| Compound | Space group | Functional | Result |
|---|---|---|---|
| B1 Mn2 O4 | P21/c, no. 14 | r²SCAN+U | modulus of rigidity (G) 55 GPa; E-modulus 145 GPa |
| La5SbTe4 | I4/mmm | r²SCAN+rVV10 | magnetization M 0.00 μ_B/atom |
| Ca2FeIrO6 double perovskite(11-1) | - | DFT-r2SCAN | surface energy γ 1.38 J/m2 |
| KSbO3 | R-3 | PBEsol, with HSE06's band energies | acoustic-phonon contribution to the hole resistivity, to the nearest 5% 5 %; τm (holes) 2 fs; mobility of holes in the c direction for tetragonal, trigonal or hexagonal symmetry 0.0 cm2/V·s; hole mobility μh along the most favorable axis, calculated with full matrix elements 1 cm2/V·s; absolute value of the Seebeck coefficient S at p = 10¹⁸ cm⁻³ (p-type, same model) 800 μV K⁻¹; hole density-of-states effective mass (HSE06 bands) 20.87 m₀ |